* ScPt2Al4 (space group No. 62): DFT (r2SCAN) CIELAB lightness L* 77, CIELAB red-green coordinate a* 2, CIELAB yellow-blue coordinate b* 2, chroma (C*_ab) 3